Simulation summary

[r2SCAN+rVV10] SrAl2Te4 (P4/nbm), at 600 K: median v_g of heat-carrying phonons along the direction of lowest κ = 1.3 km/s, median relaxation time of heat-carrying phonons along the lowest-κ direction = 7.3 ps
[HSE06 with spin–orbit coupling] La2Ti2O7 (C2/m), holes: thermoelectric power at 900 K and a carrier density of 1e+18 cm⁻³ = 840 μV K⁻¹, thermoelectric power at 900 K and a carrier density of 1e+19 cm⁻³ = 642 μV K⁻¹, thermoelectric power at 900 K and a carrier density of 1e+20 cm⁻³ = 444 μV K⁻¹, thermoelectric power at 900 K and a carrier density of 1e+21 cm⁻³ = 250 μV K⁻¹
[HSE06] cubic TbBi (Fm-3m): n_i at 300 K = 4.2e+20 cm⁻³, n_i at 600 K = 4.3e+20 cm⁻³, n_i at 900 K = 4.5e+20 cm⁻³
[r2SCAN] monoclinic Sr2Ga2SiO7 (P2_1), for T = 300 K: 50% thermal conductivity accumulation frequency = 44 1/cm, 90% thermal conductivity accumulation frequency = 144 1/cm